Calculated properties

ωB97X-D3(BJ) predicts that gaseous NiClBr⁺ (quartet, cation of: bromochloronickel) (remark: a ground state's spin is unsure) has an interatomic distance d(Ni-Cl) of 2.025 Å, an interatomic distance d(Ni-Br) of 2.337 Å and a bromine–nickel–chlorine angle of 179 degrees.
ωB97X-D3(BJ) gives the NiCl2 + H → NiCl + HCl abstraction transition state in the gas phase (on the doublet surface) a breaking nickel–chlorine bond distance of 2.07 Å, a Mayer bond order of the breaking Ni–Cl bond of 0.95, a length of the developing hydrogen–chlorine bond of 1.94 Å and a Mayer bond order (MBO) of the H–Cl bond being formed of 0.22.